HSE predicts that Cl on O's site in amorphous In-Ga-Zn oxide (In:Ga:Zn = 1:1:4) (remark: a learned potential made the glass; not checked against measurements; the sites that gave a value needn't be typical) has a standard deviation over sites of the Fermi level, counted upwards from the conduction band minimum, at which the ion takes two electrons and parts into a neutral O vacancy and a distant ion (charge +1) of 0.19 eV.

HSE06 (relaxed in HSE06) gives the O-site F dopant in amorphous InGaZnO (In/Ga/Zn = 4/2/3) (remark: a learned potential made the glass; not checked against measurements; some of the neutral vacancies are shallow in r2SCAN, and may ionise in a larger cell) a standard deviation over sites of the Fermi level, counted upwards from the conduction band minimum, at which the ion takes two electrons and parts into a neutral O vacancy and a distant ion (charge +1) of 0.15 eV.

HSE predicts that the O-site F dopant in amorphous InGaZnO (In/Ga/Zn = 3/1/1) (remark: a learned potential made the glass; not checked against measurements; the sites that gave a value needn't be typical; some of the neutral vacancies are shallow in r2SCAN, and may ionise in a larger cell) has a standard deviation over sites of the Fermi level, counted upwards from the conduction band minimum, at which the ion takes two electrons and parts into a neutral O vacancy and a distant ion (charge +1) of 0.31 eV.

HSE06 (relaxed in HSE06) predicts that the F-for-O substitution in amorphous Ga-Zn oxide with 2 Ga to every 1 Zn (remark: a learned potential made the glass; not checked against measurements) has a standard deviation over sites of the Fermi level, counted upwards from the conduction band minimum, at which the ion takes two electrons and parts into a neutral O vacancy and a distant ion (charge +1) of 0.21 eV.

HISS predicts that F on O's site in amorphous In-Ga-Zn oxide (In:Ga:Zn = 10:1:1) (remark: a learned potential made the glass; not checked against measurements; the sites that gave a value needn't be typical; some of the neutral vacancies are shallow in r2SCAN, and may ionise in a larger cell) has a standard deviation over sites of the Fermi level, counted upwards from the conduction band minimum, at which the ion takes two electrons and parts into a neutral O vacancy and a distant ion (charge +1) of 0.36 eV.